Computed values

* zinc-blende GaAs (space group F-43m), C on As's site next to Ga on As's site, charge +1: r2SCAN (remark: such values missed their lab check, which had only other elements; the ground state's spin is unsure; one k-point can split like atoms by about 0.3 eV) initial-state Ga 2p core-level shift ΔE_B with respect to the perfect crystal for the atom at 1.1 Å from the defect centre 0.08 eV, initial-state Ga 2p core-level shift ΔE_B with respect to the perfect crystal for the atom at 2.0 Å from the defect centre 0.40 eV, initial-state chemical shift of the Ga 2p binding energy with respect to the defect-free host, averaged over 2 atoms located 2.9 Å from the center of the defect 0.06 eV, initial-state chemical shift of the Ga 2p binding energy with respect to the defect-free host, averaged over 2 atoms located 3.3 Å from the center of the defect 0.42 eV, initial-state Ga 2p core-level shift ΔE_B with respect to the perfect crystal for the atom at 3.8 Å from the defect centre -0.04 eV, initial-state Ga 2p core-level shift ΔE_B with respect to the perfect crystal for the atom at 4.3 Å from the defect centre -0.28 eV
* gallium mononitride, nearest-neighbor In_Ga–Al_Ga pair, charge 0: r2SCAN (remark: such values missed their lab check, which had only other elements) initial-state chemical shift of the Ga 2p binding energy with respect to the defect-free host, averaged over 2 atoms located 3.5 Å from the center of the defect 0.03 eV, initial-state chemical shift of the Ga 2p binding energy with respect to the defect-free host, averaged over 4 atoms located 4.2 Å from the center of the defect 0.03 eV, initial-state Ga 2p core-level shift ΔE_B with respect to the perfect crystal for the atom at 4.8 Å from the defect centre 0.00 eV